DFT results

compound, case, theory, remark, result
"Cl/Si(100)-(2×1) at 1 ML, one Cl on every dimer atom, with 3.4 per nm² of the Cl exchanged for F", "one impact of a neutral 25 eV Ar atom, polar angle 0°, aim 0.1 Å from highest Si, trajectory clearing F at 1.5 Å above the top by 0.58 Å and Si at the top by 0.10 Å, T_slab = 0 K, depth origin at the host's highest atom, positive downward", r2SCAN molecular dynamics, "one trajectory, not a mean", kinetic energy of the slab (at 1.2 fs) 0.00 eV; kinetic energy of the slab (at 7.1 fs) 0.00 eV; kinetic energy of the slab (at 13.1 fs) 0.06 eV; kinetic energy of the slab (at 19.7 fs) 2.98 eV; kinetic energy of the slab (at 21.3 fs) 5.16 eV; kinetic energy of the slab (at 30.3 fs) 16.52 eV
"fluorinated monoclinic HfO2(-111), with 18.3 F per nm², after adding 3.1 HF per nm²", "one impact of a neutral 25 eV Ar atom, incident along the normal, aimed at a point 0.1 Å from the highest Hf atom, on a line that passes 0.82 Å from F 1.7 Å above the top and 0.10 Å from Hf at the top, slab at 0 K, depths below the host's highest atom, negative above it", r2SCAN molecular dynamics, "the total energy wasn't well conserved; one trajectory, not a mean", kinetic energy of the slab (at 1.2 fs) 0.00 eV; kinetic energy of the slab (at 7.1 fs) 0.00 eV; kinetic energy of the slab (at 13 fs) 0.06 eV; kinetic energy of the slab (at 20.4 fs) 3.37 eV; kinetic energy of the slab (at 29.5 fs) 13.13 eV; kinetic energy of the slab (at 39.8 fs) 11.39 eV